2-atom copper cluster supported on monolayer HfS₂ in the 1T phase, lowest-energy isomer identified, without surface reaction; HSE06+D3(BJ)//r2SCAN+rVV10 (remark: the same calculation in r2SCAN+rVV10 missed its lab check; the program warned about an electronic state); energy released per atom when isolated adatoms aggregate into the cluster (positive if exothermic): -0.29 eV; reaction energy for cluster(N) → cluster(N−1) + isolated adatom, all adsorbed: -0.58 eV; energy released per atom on forming the adsorbed cluster from free gas-phase atoms (positive if exothermic): 2.14 eV
gas-phase reaction MoO2Br2 + SiH(NH2)3 → MoH(O)(OSi(NH2)3)Br2, second reactant: a molecular model of a hydride on nitride; surface modeled: silicon nitride; transition-state theory with Eckart tunneling on r2SCAN-D4//ωB97X-D3(BJ) (ωB97X-V for some structures) (remark: not checked against measurements; another of the model's groups binds in the highest saddle, which may lie too low); log10 of the bimolecular rate constant in cm³/(molecule·s) at 100 °C (high-pressure limit): -18.4; log10 of the bimolecular rate constant in cm³/(molecule·s) at 200 °C (high-pressure limit): -18.0; log10 of the bimolecular rate constant in cm³/(molecule·s) at 300 °C (high-pressure limit): -17.7; log10 of the bimolecular rate constant in cm³/(molecule·s) at 400 °C (high-pressure limit): -17.5
hydroxylated m-ZrO₂(1̄11), bridging OH coverage 4.5 nm⁻², reaction O-H* + HfCl4 → O-HfCl3* + HCl, at a gas pressure of 10 Pa, in a 1.33 nm² simulation cell; transition-state theory on ωB97M-V//r2SCAN+rVV10 (remark: r2SCAN+rVV10 missed its lab check on sticking probabilities; a higher saddle may lie on the way; an unconfirmed saddle; includes a rearrangement of the surface; the saddle covers only part of the step; the saddle may be that of another motion; with estimated vibrations); activation energy for reaction out of the adsorbed state from the Arrhenius equation at 250 °C: 1.30 eV; log10 of the rate constant from the adsorbed state in s⁻¹ at 250 °C: 0.7
pair of neutral Fe and Tl atoms in vacuum, head-on impact, CM-frame energies, lowest electronic state obtained; scalar-relativistic MP2 (remark: not checked against measurements; less sure, as one determinant describes the pair poorly); apsis of the collision at 300 eV: 0.889 Å